Calculated properties

1. Ta((CH3)3CN)(N(CH3)2) adsorbed on Al-terminated Al3Ta(110): rev-vdW-DF2 shortest adsorbate-surface Ta-Ta bond length 2.67 Å, smallest bond length between Ta of the adsorbate and Al of the surface 2.80 Å, smallest bond length between N of the adsorbate and Al of the surface 1.94 Å, adsorbate C–C bond length 1.54 Å, d_max(Ta-N) within the adsorbate 2.17 Å, d_max(C-N) within the adsorbate 1.48 Å
2. adsorbed Ta(HCl)NCl4 species on the N-terminated (10-11) facet of ε-phase TaN: rev-vdW-DF2 (remark: some starts fell apart, so it may be short-lived) shortest adsorbate-surface Ta-Ta bond length 3.28 Å, smallest bond length between Cl of the adsorbate and Ta of the surface 2.57 Å, smallest bond length between N of the adsorbate and Ta of the surface 2.09 Å, d_max(Ta-Cl) within the adsorbate 3.04 Å, chlorine–hydrogen bond length in the adsorbate 1.30 Å, tantalum–nitrogen bond length in the adsorbate 1.81 Å